{"compound": "SrCa3(CO3)4", "space_group": "R32, #155", "method": "GW (G0W0 from r2SCAN)", "theoretical band gap [eV]": 8.3}